Experimentally, SnSe2 (P-3m1) has a formation enthalpy of -124.7 kJ/mol, or -0.4308 eV/atom (298 K). We ran RPA@r2SCAN on 1T-tin(IV) selenide and found that its E_form is -0.4 eV per atom.

When Li2IrSb [F-43m] is calculated with r2SCAN-L, the E_form is -0.5 eV per atom.

We ran r²SCAN on TiSi5C6 [P3m1] and found that its E_form is -0.3 eV per atom.

We ran r²SCAN on In2Al2NP3 [C2] and found that its E_form is -0.5 eV per atom.